At the LAK on r²SCAN geometries level, an O atom (bonded to 2 In and 1 Zn; 3.43 Å from the defect) at an O vacancy holding two H (charge +2; as one H on metal and a hydroxyl; the missing O was bonded to 1 In and 2 Ga; nearest metals Ga at 1.9 Å, Ga at 2.2 Å, In at 2.8 Å, In at 3.4 Å and In at 3.5 Å) in a-InGaZnO (In:Ga:Zn = 3:1:1) (remark: such values missed their lab check; a learned potential made the glass) shows a quadrupole coupling C_Q of ¹⁷O of 4.63 MHz.
At the r2SCAN level, an O atom (bonded to 3 In and 1 Ga; 3.30 Å from the defect) at interstitial H (charge -1; as a hydroxyl; nearest metals Ga at 2.4 Å, In at 2.7 Å, Ga at 2.8 Å, Ga at 3.0 Å and Ga at 3.0 Å) in a-InGaZnO (In:Ga:Zn = 3:2:1) (remark: such values missed their lab check; a learned potential made the glass; metals trap two of the electrons, and in HSE06 such forms are almost never as stable as charge +1) shows a quadrupole coupling C_Q of ¹⁷O of 2.53 MHz and a field-gradient asymmetry η of 0.65.
According to LAK on r²SCAN geometries, an O atom (bonded to 3 Ga; 3.72 Å from the defect) at an O vacancy holding one H (charge +1; as H on metal; the missing O was bonded to 2 Ga and 1 Zn; nearest metals Zn at 1.9 Å, Ga at 2.0 Å, Ga at 3.1 Å, Zn at 3.3 Å and Zn at 3.5 Å) in amorphous gallium zinc oxide with an atomic Ga:Zn ratio of 1:1 (remark: such values missed their lab check; a learned potential made the glass) has a quadrupole coupling C_Q of ¹⁷O of 4.21 MHz.
According to r2SCAN, an O atom (bonded to 2 Ga and 2 Zn at 1.86 to 2.16 Å) in amorphous gallium zinc oxide with an atomic Ga:Zn ratio of 2:1 (non-defective cell, melt-quench realization 3) (remark: such values missed their lab check; a learned potential made the glass) has a quadrupole coupling C_Q of ¹⁷O of 2.94 MHz and a field-gradient asymmetry η of 0.83.
According to LAK on r²SCAN geometries, an O atom (bonded to 2 In and 2 Ga; 2.96 Å from the defect) at interstitial H (charge -1; as a hydroxyl; nearest metals Ga at 2.4 Å, Ga at 2.5 Å, In at 3.1 Å, Ga at 3.3 Å and Ga at 3.3 Å) in amorphous In-Ga-Zn oxide (In:Ga:Zn = 1:2:1) (remark: such values missed their lab check; a learned potential made the glass; metals trap two of the electrons, and in HSE06 such forms are almost never as stable as charge +1; includes a lasting rearrangement of the glass; the sign means little, as η is near 1) has a quadrupole coupling C_Q of ¹⁷O of -3.46 MHz.
According to HSE06 on r²SCAN geometries, an O atom (bonded to 1 In and 2 Zn; 2.51 Å from the defect) at interstitial H (charge -1; as H on metal; nearest metals Ga at 1.6 Å, Zn at 1.8 Å, In at 2.5 Å, Zn at 2.7 Å and Ga at 3.1 Å) in a-InGaZnO (In:Ga:Zn = 4:1:1) (remark: such values missed their lab check; a learned potential made the glass; usually not the lowest form at this charge; includes a lasting rearrangement of the glass) has a quadrupole coupling C_Q of ¹⁷O of 4.99 MHz.
According to r2SCAN, an O atom (bonded to 1 In and 2 Zn at 1.91 to 2.02 Å) in a-InGaZnO (In:Ga:Zn = 2:1:3) (non-defective cell, melt-quench realization 5) (remark: such values missed their lab check; a learned potential made the glass) has a quadrupole coupling C_Q of ¹⁷O of 4.79 MHz and a field-gradient asymmetry η of 0.40.
According to r2SCAN, an O atom (bonded to 1 In and 3 Zn; 2.69 Å from the defect) at an O vacancy (charge 0; the missing O was bonded to 1 In and 3 Zn; nearest metals Zn at 1.6 Å, Zn at 2.1 Å, Zn at 2.3 Å, In at 2.6 Å and Zn at 3.3 Å) in amorphous indium zinc oxide with an atomic In:Zn ratio of 1:5 (remark: such values missed their lab check; a learned potential made the glass) has a quadrupole coupling C_Q of ¹⁷O of 3.19 MHz and a field-gradient asymmetry η of 0.52.